[PBEsol+DMFT] ZrNbCGe (space group P-3m1, #164): long-time d-shell moment in the paramagnet (maximum over sites) = 0.080 μ_B, instantaneous d-shell moment (maximum over sites) = 1.692 μ_B, quasiparticle mass enhancement = 1.036
[evGW0@PBEsol] Al4TeSeS2 (space group R3m, #160), under an applied pressure of 1 GPa: computed bandgap = 1.23 eV
[DFT (r2SCAN)] Mo2Si3C5 (space group R3m, #160), (0001) in-plane biaxial strain of +2%: density of electronic states g(E) within roughly 0.2 eV on either side of the Fermi level = 0.340 states/eV per atom, total energy per atom referenced to zero strain = 12.26 meV per atom, mean in-plane stress (negative in compression) = 8.542 GPa
[DFT (r2SCAN)] CsRb2BiF6 (space group R3, #146), +1% biaxial strain parallel to (0001), zero out-of-plane strain: static relative permittivity = 6.7
[HLE17] MgSc2SeSTe2 (space group P1, #1) (remark: doubtful): mh* (harmonic average over directions) = 2.585 m0
[DFT-PBEsol] Nb2TaMo (space group Pmmm, #47), at the lattice parameters of Nb2WMo (remark: without LO-TO splitting): highest Γ-point phonon frequency = 254 cm⁻¹
[hybrid DFT (HSE06)] CaAlYZn (space group P4mm, #99): computed bandgap = 0.00 eV
[rVV10] HfPt2Te6 (space group R-3, #148): lowest q = 0 optical phonon frequency ν_opt (minus sign if imaginary) = -50.19 cm⁻¹
[DFT-PBEsol] MgLa2TiO6 (space group C2/m), +2.4% uniaxial strain along [001]: lowest q = 0 optical phonon frequency ν_opt (minus sign if imaginary) = 89.73 cm⁻¹, ⟨ε∞⟩ = 5.332, mean long-wavelength refractive index = 2.309
[r²SCAN+SOC] V2Pt3Zn (space group P4/mmm, #123), -1.5% [001] uniaxial strain: computed bandgap = 0.00 eV
[DFT-PBEsol] Na2PdF6 (space group P-3m1), at 5 GPa (remark: without LO-TO splitting): highest Γ-point phonon frequency = 624 cm⁻¹
[DFT (r2SCAN)] HfSc3Pd2Au6 (space group I4mm, #107): theoretical density = 13.18 g/cc, average nearest-neighbor distance = 2.843 Å, lattice constant a = 4.968 Å, c-axis lattice parameter = 17.43 Å, average bond length from Sc to its 10 closest atoms = 2.878 Å, average bond length from Hf to its 10 closest atoms = 2.877 Å
[DFT-PBEsol] ordered CdS0.25Se0.75 (space group Pmmm, #47): density of electronic states g(E) within roughly 0.2 eV on either side of the Fermi level = 0.262 states/eV per atom
[hybrid DFT (HSE06)] KCdSbCl6 (space group P312, #149), (0001) in-plane biaxial strain of -2%: computed bandgap = 4.37 eV
[hybrid DFT (HSE06)] Ga4SnSb2Se (space group I-42m): computed bandgap = 0.56 eV
[hybrid DFT (HSE06)] CaNi2Ga (space group P63/mmc, #194): average volume per atom = 17.8 Å³/atom